{"compound": "MoSi4W", "space_group": "#123", "method": "r²SCAN", "net magnetic moment [μB/atom]": 0.00}